DFT results

formula & space group & theory & remark & result \\
\hline
Fe$_{5}$Co & P$\bar{6}$2m, no. 189 & hybrid DFT (HSE06) & - & calculated bandgap energy 0.00 eV \\
KLi$_{2}$Sb & Fm$\bar{3}$m, no. 225 & DFT (PBEsol) & without LO-TO splitting & highest-frequency Γ mode without LO–TO splitting 248 cm^-1 \\